Computed values

Q: What does HISS + transition-state theory with a kT/h prefactor give for an N vacancy near the SiO2/polar-GaN interfaces (3.9 Å into the GaN from interface 1, the Ga face, (0001), of GaN against SiO2, total charge +2, reaction: H in the N vacancy → the vacancy + H on a nearby anion) (remark: one path at one site in one model; not checked against measurements)?
A: The common logarithm of the forward rate coefficient in s⁻¹, with zero-point correction, at 125 °C is -18.7, the common logarithm of the forward rate coefficient in s⁻¹, with zero-point correction, at 400 °C is -5.5, the zero-point-corrected log10 of the reverse reaction rate in s⁻¹ at 125 °C is -4.1 and the zero-point-corrected log10 of the reverse reaction rate in s⁻¹ at 400 °C is 3.1.

Q: What does r2SCAN + transition-state theory with a kT/h prefactor give for a Si dangling bond (backed by three Si, a centre of the Pb family) near the interface of Si2N2O on a Si(001) substrate (0.8 Å into the Si from interface 1, total charge -1, reaction: Si-H + H in a bond of the channel → bare Si + H2) (remark: one path at one site in one model; the bonds that change differ from those named; the same calculation in HSE06 missed its lab check)?
A: The common logarithm of the forward rate coefficient in s⁻¹, with zero-point correction, at 125 °C is 1.2 and the common logarithm of the forward rate coefficient in s⁻¹, with zero-point correction, at 400 °C is 6.2.

Task: estimate the RPBE + transition-state theory with a kT/h prefactor result for a Si_3≡Si• defect near the interface of the HfO2/SiO2/Si(001) stack (0.6 Å into the Si from interface 4, the lower (001) face of Si against SiO2, total charge 0, reaction: Si-H → bare Si + H on a nearby anion) (remark: one path at one site in one model; the same calculation in HSE06 missed its lab check).
Answer: common logarithm of the forward rate coefficient in s⁻¹, with zero-point correction, at 125 °C -14.0 and common logarithm of the forward rate coefficient in s⁻¹, with zero-point correction, at 400 °C -2.8

Q: What does r2SCAN + transition-state theory with a kT/h prefactor give for an O vacancy near the interface of amorphous HfO2 on amorphous InGa3Zn2O8 (2.5 Å into the amorphous InGa3Zn2O8 from interface 1, total charge +2, reaction: H in the O vacancy + H on a nearby anion → the vacancy + H2) (remark: one path at one site in one model; not checked against measurements)?
A: The common logarithm of the forward rate coefficient in s⁻¹, with zero-point correction, at 125 °C is 8.0 and the common logarithm of the forward rate coefficient in s⁻¹, with zero-point correction, at 400 °C is 10.2.